Simulation summary

formula & symmetry & case & experiment & method & remark & surface energy per unit area [J/m^2] \\
\hline
ordered SnS$_{0.5}$Se$_{0.5}$(100) surface & Pmn2$_{1}$ & thickness t = 8.2 Å & - & RPBE & doubtful: it includes the strain energy of another functional's geometry & 0.14 \\
zinc blende aluminum arsenide(110) surface & - & thickness t = 16.1 Å & - & MACE-MPA-0 (machine-learned potential) & - & 0.65 \\
GeSiO4 & Cmmm & (100) surface, 9.2 Å film & - & PBE & - & 1.08 \\
Cd$_{2}$HgS$_{2}$Se(11-20) surface & P3m1 & thickness t = 6.3 Å & - & PBEsol & - & 0.36 \\
PbTaS$_{2}$(11-20) surface & P6$_{3}$/mmc & thickness t = 4.9 Å & - & PBE & doubtful: it includes the strain energy of another functional's geometry & 1.01 \\
iron tetraboride (FeB$_{4}$) & Pnnm & (010) slab, thickness t = 7.9 Å & - & PBEsol & doubtful & 3.96 \\
Cu$_{4}$Ag$_{3}$Pt(11-20) surface & R3m & thickness t = 4.1 Å & - & LDA & doubtful: it includes the strain energy of another functional's geometry & 2.01 \\
rock salt potassium chloride(001) surface & Fm-3m & thickness t = 12.5 Å & surface energy 0.11 J/m² ((001) face, extrapolated to 0 K, cleavage or contact angle) & r2SCAN & doubtful: it includes the strain energy of another functional's geometry & 0.15 \\